First-principles data

Sn3Si5GeC3 [Cm], +1.5% (001) biaxial strain | r2SCAN meta-GGA | a-axis lattice constant 6.523 Å | cell length b 11.30 Å | cell parameter along the c axis 6.474 Å | calculated density 4.472 g cm⁻³ | ⟨d_NN⟩ 2.115 Å | shortest center-to-vertex distance in the C coordination polyhedron 1.896 Å